{"formula": "Cd4HgTe2Se3", "sg": "Cm", "case": "+3% biaxial strain in the (100) plane", "xc": "r2SCAN meta-GGA", "cell length a [Å]": 7.525, "b lattice parameter [Å]": 4.604, "lattice parameter c [Å]": 18.96, "crystal density [g/cc]": 5.828, "nearest-neighbor distance averaged over all atoms [Å]": 2.721, "smallest first-neighbour distance of mercury [Å]": 2.714}
{"formula": "Ba3SnO5", "sg": "P-43m", "xc": "OFR2", "average volume per atom [Å³ per atom]": 20.1}
{"formula": "Zr2As2Te", "sg": "Immm", "xc": "HSE06 hybrid DFT", "theoretical band gap Eg [eV]": 0.00}
{"formula": "Mn3IrN", "sg": "Pm-3m", "xc": "PET-OMat-S (machine-learned potential)", "remark": "not the ground state", "ΔHf [eV/atom]": -0.28}
{"formula": "Pb2AlNbO6", "sg": "Fm-3m", "case": "-1.2% uniaxial strain along [110]", "xc": "HSE06 hybrid DFT", "effective mass of electrons [mₑ]": 0.57}
{"formula": "Ir2PtNi", "sg": "Cmcm", "xc": "optB88-vdW", "remark": "doubtful: the average over energy may be far from the value at the Fermi level itself, and can even change the other way", "density of states within about 0.2 eV of the Fermi energy [states/eV per atom]": 1.368}
{"formula": "CsGaTe2", "sg": "Ama2", "xc": "HSE06 hybrid DFT", "theoretical Eg^dir [eV]": 2.340}
{"formula": "AlSbSe2Te", "sg": "P3m1", "xc": "HSE06+D3(BJ)", "density of states within about 0.2 eV of the Fermi energy [states/eV per atom]": 0.030}
{"formula": "Rb3NiO2", "sg": "P42/mnm", "case": "spins ferromagnetic", "xc": "DFT (PBEsol)", "theoretical band gap Eg [eV]": 0.00}
{"formula": "MgSn2HgTe4", "sg": "P2/m", "xc": "LAK", "density of states within about 0.2 eV of the Fermi energy [states/eV per atom]": 0.296}
{"formula": "A15-type V3Ge", "case": "+0.5% uniaxial strain along [110]", "xc": "r2SCAN meta-GGA", "density of states within about 0.2 eV of the Fermi energy [states/eV per atom]": 1.407, "strain energy per atom [meV per atom]": 0.064, "uniaxial stress (tension positive) [GPa]": 0.579}
{"formula": "FePd8Cu2", "sg": "C2/m", "case": "-1% biaxial strain in the (001) plane", "xc": "HSE06 hybrid DFT", "theoretical band gap Eg [eV]": 0.00}